Simulation summary

At the LAK on r²SCAN geometries level, an In atom (neighbours O at 2.11, 2.12, 2.14, 2.23, 2.29 and 2.32 Å; nearest metal Ga at 3.07 Å; 5.43 Å from the defect) at an O vacancy (charge +1; the missing O was bonded to 3 In; nearest metals In at 2.1 Å, In at 2.3 Å, In at 2.4 Å, Ga at 3.6 Å and Zn at 3.7 Å) in low-density amorphous InGaZnO4 (5.53 g/cm³) (remark: not checked against measurements; a learned potential made the glass; the isotropic part lacks core polarization; this form is never the stable one in HSE06) shows an A_iso(¹¹⁵In) of 102 MHz, a ¹¹⁵In hyperfine interaction along the principal axis of weakest coupling of 100 MHz, a ¹¹⁵In HFCC (intermediate-magnitude principal component) of 101 MHz and a principal ¹¹⁵In hyperfine coupling constant of greatest magnitude of 106 MHz.